Calculated properties

According to GGA-PBEsol, orthorhombic SrMgAgAl2 in Imm2 (remark: without LO-TO splitting) has a top optical phonon of 287 cm-1. At the GGA-PBEsol level, rhombohedral InAl4AsSb4 in R3m (-1.5% uniaxial strain along [11-20]) shows an energy relative to the unstrained cell of 1.409 meV/atom and a uniaxial stress, positive in tension of -1.066 GPa. At the PET-OMat-S (machine-learned potential) level, tetragonal Ti3Ni2Ga in P4/mmm shows a volume of 14.3 Å³/atom. At the DFT-LDA level, hexagonal ZrTaP in P-62m shows a density of states within about 0.2 eV of the Fermi level of 0.854 states/eV per atom. According to GGA-PBEsol, trigonal SrOs2O6 in P-31m has an elastic constant C44 of 38.63 GPa, a highest zone-centre vibration of the computed cell of 657.2 cm⁻¹, a Poisson's ratio (Hill average) of 0.341, a longitudinal speed of sound in a polycrystal of 4.441 km/s, a transverse speed of sound in a polycrystal of 2.183 km/s and an elastic Debye temperature of 303.7 K. According to PET-MAD-S 1.6 (machine-learned potential), orthorhombic Ba2Au3Pb in Pmm2 (on the lattice of Ba2Au3Ge) (remark: without LO-TO splitting) has a top optical phonon of 168 cm-1. According to GGA-PBEsol, KNCO in R3m (remark: without LO-TO splitting) has a top optical phonon of 2232 cm-1. According to AM05, rock-salt tin(II) telluride (-2.25% uniaxial strain along [001]) (remark: without LO-TO splitting) has a top optical phonon of 53 cm-1. Experiment gives unstrained SnTe (rock salt, Fm-3m) a zone-centre TO phonon of 3.2 meV, or 25.8 cm⁻¹ (4 K). At the DFT-LDA level, trigonal Pd9AlSn2 in P-3m1 (remark: doubtful: it includes the strain energy of another functional's geometry) shows an energy of formation of -0.54 eV/atom. According to SevenNet-l3i5 (machine-learned potential), Ta2O5 in Cmmm (+2.4% biaxial strain in the (010) plane, other dimensions held) has an energy relative to the unstrained cell of 26.69 meV/atom and a mean in-plane stress, positive in tension of 11.93 GPa. At the mTASK level, rhombohedral GaAl2B2N5 in R3m shows a mean electron mass of 0.38 m_e. At the vdW-DF3-opt1 level, orthorhombic Cs3Au2I in Immm shows a lowest optical phonon at the zone centre (negative if imaginary) of 23.04 cm⁻¹.